At the r²SCAN level, Ir in solid solution in hafnium(III) nitride (Fm-3m) (element-rich limits at μ<sub>i</sub> = μ<sub>i</sub>(pure element) or where a vacancy formation energy reaches zero, other compounds neglected) (remark: this method missed its lab check) shows an equilibrium activation energy for diffusion by the Hf vacancy mechanism, relative to its most stable site (Hf-rich limit) of 4.66 eV, a Hf-rich equilibrium activation enthalpy of diffusion via V_N, with its most stable site as the zero of energy of 3.21 eV, a N-rich equilibrium activation enthalpy of diffusion via V_Hf, with its most stable site as the zero of energy of 2.76 eV and an equilibrium activation energy for diffusion by the N vacancy mechanism, relative to its most stable site (N-rich limit) of 4.84 eV.
At the r²SCAN+rVV10 on rescaled r²SCAN geometries level, N<sub>i</sub> diffusion in iridium(IV) oxide (P4<sub>2</sub>/mnm) (stable configuration: substitutional N on the O sublattice plus the ejected O atom) (remark: not checked against measurements) shows a migration energy for three-dimensional diffusion excluding zero-point energy of 2.38 eV and a 3D diffusion barrier with r2SCAN zero-point correction of 2.31 eV.
At the HISS level, oxygen vacancy (V_O) close to the interface between amorphous Al<sub>2</sub>O<sub>3</sub> and amorphous SiO<sub>2</sub> (distance to interface 2 = 3.2 Å, in a-Al<sub>2</sub>O<sub>3</sub>, Al coordination number 3) (remark: one site in one model; not converged with the cell's size; an unsure charge correction; a lower structure may be missing; the same calculation in HSE06 missed its lab check) shows an effective Hubbard correlation energy U of the defect at charge +1 of -1.13 eV.
At the HSE06 level, C on O's site next to a vacancy of O in α-quartz SiO2 (P3221) (net spin 1 μB at charge -1 and 0 μB at charge -2) (remark: such values missed their lab check) shows a Franck–Condon shift d<sub>FC</sub> in charge state -1, from the geometry of charge state -2 of 1.56 eV, a mean number of phonons emitted (Huang–Rhys factor) on relaxing in charge state -1 from the charge -2 geometry of 30, an energy of the effective phonon mode at charge -1, 1D configuration coordinate for the -1/-2 transition of 46 meV, a Franck–Condon shift d<sub>FC</sub> in charge state -2, from the geometry of charge state -1 of 1.54 eV, a mean number of phonons emitted (Huang–Rhys factor) on relaxing in charge state -2 from the charge -1 geometry of 28 and an energy of the effective phonon mode at charge -2, 1D configuration coordinate for the -1/-2 transition of 47 meV.